## Ba3YMnS6 [R-3c]
r2SCAN+rVV10 results
field gradient Vzz (Ba): 5.89 ×10²¹ V/m²
field gradient's asymmetry (Ba): 0.88
quadrupole coupling size (Ba): 33.6 MHz
highest NQR line (Ba): 18.8 MHz
field gradient Vzz (Y): -8.59 ×10²¹ V/m²
field gradient's asymmetry (Y): 0.00

## tetragonal Ag₄OF₂ [No. 139]
r²SCAN results
field gradient Vzz (O): 2.24 ×10²¹ V/m²
field gradient's asymmetry (O): 0.00
quadrupole coupling size (O): 1.38 MHz
highest NQR line (O): 0.415 MHz
field gradient Vzz (F): 7.75 ×10²¹ V/m²
field gradient's asymmetry (F): 0.00

## triclinic Sr₂RhRuO₈ [No. 1]
r²SCAN results
electron density of states mass: 5.3 m_e
effective density of conduction states at 300 K: 3.1e+20 per cm³
distance to the next conduction band of its spin: 0.16 eV
hole mass: 24 m_e
hole density of states mass: 24 m_e
effective density of valence states at 300 K: 2.9e+21 per cm³

## YbMgAu [Pnma]
r²SCAN results
absorption of a small sphere in water (400 to 700 nm): 21 μm²/μm³
absorption of a small sphere in water (700 to 1350 nm): 4.3 μm²/μm³

## Tl3PrPm2Te6 [C2/m]
r2SCAN+rVV10 shifted to the HSE06 gap results
refractive index at long wavelengths: 3.00
electronic permittivity: 8.98
refractive index at 589 nm: 3.54
birefringence at long wavelengths: 0.018
birefringence at 589 nm: 0.013
onset of direct absorption at 1 per μm: 2.21 eV

## tetragonal V₄WPt₅ [No. 123]
r2SCAN + SOC results
orbital moments (spins along c, W): -0.011 μB
orbital moments (spins along a, W): -0.011 μB

## NiPTe [Pbcn]
r2SCAN+rVV10 results
field gradient Vzz (Ni): -9.35 ×10²¹ V/m²
field gradient's asymmetry (Ni): 0.03
quadrupole coupling size (Ni): 36.6 MHz
highest NQR line (Ni): 18.3 MHz
field gradient Vzz (P): -7.37 ×10²¹ V/m²
field gradient's asymmetry (P): 0.95

## Au7Sb3 [Immm]
r²SCAN results
remark: metallic, and in good metals electrons carry most of the heat
bulk over shear modulus: 5.25
longitudinal sound speed: 3.09 km/s
transverse sound speed: 1.21 km/s
mean sound speed: 1.37 km/s
Debye temperature: 146 K
minimum lattice thermal conductivity: 0.39 W/(m K)

## NiIn10S10 [Pbam]
r²SCAN results
field gradient Vzz (Ni): 1.86 ×10²¹ V/m²
field gradient's asymmetry (Ni): 0.67
quadrupole coupling size (Ni): 7.27 MHz
highest NQR line (Ni): 3.90 MHz

## monoclinic KAc₂(IO₆)(O₂) [No. 10]
r²SCAN results
electron mass (along b): 0.49 m_e
electron mass (at 11° from [101]): 0.77 m_e
electron mass (at 18° from [10−1]): 1.9 m_e

## Li2PdGa [F-43m]
r²SCAN results
volume: 13.8 Å³ per atom

## rhombohedral K₇BaY₂B₁₅O₃₀ [No. 155]
r2SCAN shifted to the HSE06 gap results
refractive index at long wavelengths: 1.54
electronic permittivity: 2.37
refractive index at 589 nm: 1.55
birefringence at long wavelengths: 0.007
birefringence at 589 nm: 0.008
Abbe number: 70

## hexagonal Sc₃Ga₄Ge₂ [No. 189]
r²SCAN results
colour CIELAB (L*): 80
colour CIELAB (a*): 0.00
colour CIELAB (b*): 3
colour CIELAB (C*): 3

## Sr2BiGeS5 [Cmc21]
r2SCAN+rVV10 results
volume: 24.6 Å³ per atom

## rhombohedral Sr₂Mg₁₆Ag [No. 160]
r²SCAN results
plasma frequency: 3.84 eV
rms Fermi velocity: 5.56 ×10⁵ m/s
resistivity times mean free path: 20.0 ×10⁻¹⁶ Ω m²
lowest plasma frequency: 3.47 eV
highest plasma frequency: 4.48 eV
resistivity times mean free path along best axis: 15.4 ×10⁻¹⁶ Ω m²

## monoclinic Zr₆CO₂N₃ [No. 12]
r²SCAN results
elastic constant (C44): 162 GPa
elastic constant (C55): 156 GPa
elastic constant (C66): 118 GPa
elastic constant (C15): -40.6 GPa
elastic constant (C25): 38.9 GPa
elastic constant (C35): 0.8 GPa

## monoclinic Y₃PdGe₃ [No. 12]
r²SCAN results
volume: 21.4 Å³ per atom

## cubic RuRhZnSi [No. 216]
r²SCAN results
mean Bader basin volume (Ru): 15.5 Å³
mean Bader basin volume (Rh): 15.4 Å³
mean Bader basin volume (Zn): 9.4 Å³
mean Bader basin volume (Si): 10.5 Å³

## A15 Ti₃Sb
r²SCAN results
colour CIELAB (L*): 80
colour CIELAB (a*): -1
colour CIELAB (b*): 9
colour CIELAB (C*): 9

## orthorhombic Cs₂SnF₄ [No. 63]
r²SCAN results
elastic constant (C11): 18.7 GPa
elastic constant (C12): 10.8 GPa
elastic constant (C13): 3.4 GPa
elastic constant (C22): 26.5 GPa
elastic constant (C23): 4.8 GPa
elastic constant (C33): 23.8 GPa

## Cu4Au5In [P4/mmm]
r²SCAN results
colour CIELAB (L*): 86
colour CIELAB (a*): 2
colour CIELAB (b*): 12
colour CIELAB (C*): 12

## orthorhombic VNiPt [No. 47]
r²SCAN results
cohesive energy with spin-orbit coupling: 5.22 eV/atom

## monoclinic Na₂TlNpS₄ [No. 10]
r²SCAN results
sizes of spin moments (with spin-orbit coupling, Np): 2.48 μB
sizes of spin moments (with spin-orbit coupling, S): 0.11 μB

## La3Fe4CmO12 [Pm]
r2SCAN+U results
site moments (Cm): 6.41 μB

## triclinic Na₃Ti₂VO₆ [No. 2]
r2SCAN+U results
net moment: 0.00 μB per atom

## tetragonal AgIn₄GaSe₈ [No. 111]
HSE06 results
calculated band gap: 1.29 eV

## orthorhombic Rb₂MnO₃ [No. 63]
r2SCAN+U results
net moment: 0.00 μB per atom

## orthorhombic Mg₃Pt₄Ga₄ [No. 71]
r²SCAN results
plasma frequency: 4.70 eV
rms Fermi velocity: 6.39 ×10⁵ m/s
resistivity times mean free path: 15.2 ×10⁻¹⁶ Ω m²
lowest plasma frequency: 4.68 eV
highest plasma frequency: 4.72 eV
resistivity times mean free path along best axis: 13.7 ×10⁻¹⁶ Ω m²

## triclinic NaAg₂IrBr₈ [No. 2]
HSE06 results
calculated least direct gap: 0.79 eV

## RaTe2O6 [Cmcm]
r²SCAN results
distance to the next valence band: 0.03 eV

## tetragonal Sc₃TiRh₄ [No. 123]
r²SCAN results
remark: metallic, and in good metals electrons carry most of the heat
bulk over shear modulus: 3.55
longitudinal sound speed: 5.28 km/s
transverse sound speed: 2.39 km/s
mean sound speed: 2.70 km/s
Debye temperature: 318 K
minimum lattice thermal conductivity: 0.88 W/(m K)

## trigonal KNpF₆ [No. 163]
r²SCAN results
magnetisation: 0.15 T